DFT results

## Ga5 Rh6 in I4/mmm
r²SCAN results
energy to give off solid Ga: 1.45 eV per Ga atom